DFT results

| Compound | Space group | System | Functional | Remark | Result | experimental value |
|---|---|---|---|---|---|---|
| SnGe3Te4 | Cm | - | GGA-PBEsol | - | lattice constant a 12.05 Å; lattice constant b 8.464 Å; lattice constant c 4.279 Å; density 6.447 g/cm³; mean distance to the nearest neighbour 2.874 Å; β of the conventional cell 90.97 ° | - |
| PbHgSeTe | R3m | - | PET-OMat-S (machine-learned potential) | - | elastic constant C11 20.58 GPa; elastic constant C12 23.96 GPa; elastic constant C13 11.84 GPa; elastic constant C33 38.40 GPa; elastic constant C44 -11.45 GPa | - |
| ZnMgO2 | R-3m | +2.25% biaxial strain in (0001), no Poisson relaxation | GGA-PBEsol | - | mean electron effective mass 0.24 m_e | - |
| Al2AuTi3Hf3 | Amm2 | - | LDA | - | density of states at the Fermi level 0.916 states/eV per atom | - |
| GaAl3Sb4 | P-43m | - | PET-OMAD-S (machine-learned potential) | - | volume 29.0 Å³/atom | - |
| NbHfN2 | P4/mmm | - | GGA-PBEsol | - | density of states within about 0.2 eV of the Fermi level 0.414 states/eV per atom; mean Fermi velocity 8.888 10⁵ m/s | - |
| TaZrTi2N4 | C2/m | on the lattice of HfZrTi2N4 | r2SCAN+D3(BJ) | - | density of states within about 0.2 eV of the Fermi level 0.417 states/eV per atom | - |
| Ba3SeTe2 | P-6m2 | P-6m2 ordering, 19% unlike pairs | GGA-PBEsol | - | density 5.204 g/cm³; mean distance to the nearest neighbour 3.392 Å; lattice constant a 4.735 Å; lattice constant c 24.52 Å | - |
| MoCuP2S6 | C2 | - | LDA+U | - | net magnetic moment 0.30 μB/atom | - |
| Mo2W | P-3m1 | -1.5% uniaxial deformation along [0001] | PET-OMat-S (machine-learned potential) | - | energy relative to the unstrained cell 3.391 meV/atom; uniaxial stress, positive in tension -4.669 GPa | - |
| As | Cmce | at 2 GPa | optB88-vdW | - | theoretical band gap 0.00 eV | As (orthorhombic, Cmce) at ambient pressure: band gap 0.3 eV (approximate, electrical gap, conductivity vs temperature) |
| TiO2 (titanium(IV) oxide) | Pnma | sheared by +0.75% between the [100] and [010] axes | GGA-PBEsol | doubtful | mean electron effective mass 2.12 m_e | unstrained TiO2 (anatase, I41/amd): electron mass 1 m_e (approximate) |
| VHfO4 | I-4m2 | - | GGA-PBE | - | density of states within about 0.2 eV of the Fermi level 0.545 states/eV per atom; spin polarisation near the Fermi level 98.98 %; largest spin moment on one atom 1.140 μB | - |
| LiNbO3-type magnesium metastannate | - | -1% uniaxial deformation along [0001] | GGA-PBE | - | theoretical band gap 2.54 eV | MgSnO3 (phase not stated): optical gap 3.38 eV (film, direct allowed, spray-deposited from 1:1 Mg:Sn solution, annealed at 500 C, Tauc plot) |
| CdGe2SiS5 | Cm | - | rSCAN | doubtful: it includes the strain energy of another functional's geometry | formation energy -0.32 eV/atom | - |
| MgCdZnS3 | P3m1 | - | GGA-PBEsol | doubtful | hole mass (harmonic mean over directions) 0.676 m_e | - |
| Tb2Fe5Zn2 | R-3m | - | GGA-PBE | - | formation energy -0.10 eV/atom | - |
| Ti3SrO6 | P4/mmm | - | GGA-PBEsol | - | density 4.784 g/cm³; mean distance to the nearest neighbour 2.063 Å; lattice constant a 3.849 Å; lattice constant c 7.669 Å; mean distance from the Sr site to its 12 nearest neighbours 2.774 Å | - |
| GeSi3 | P3m1 | (10-10) biaxial strain, ε = -1% | GFN1-xTB (tight binding) | - | volume 22.3 Å³/atom | - |
| AgCu3O2 | Cmce | -2% biaxial strain in the (001) plane | LDA | - | mean electron effective mass 0.81 m_e | - |
| HgZnS2 | P4/mmm | - | GGA-PBE | - | density of states within about 0.2 eV of the Fermi level 0.269 states/eV per atom; mean Fermi velocity 6.304 10⁵ m/s | - |
| SnBaO2S | P4/mmm | pressure: 5 GPa | GGA-PBE | - | volume 17.6 Å³/atom | - |
| InBAsP | Pmn21 | -2.4% biaxial strain in the (001) plane, other dimensions held | HSE06@PBE | - | theoretical band gap 0.83 eV | - |
| Al3Ga3Fe2 | P2/m | - | PET-OMat-S (machine-learned potential) | - | shear modulus (Hill average) 71.57 GPa; Young's modulus (Hill average) 176.5 GPa; Poisson's ratio (Hill average) 0.233; longitudinal speed of sound in a polycrystal 6.259 km/s; transverse speed of sound in a polycrystal 3.692 km/s; elastic Debye temperature 484.5 K | - |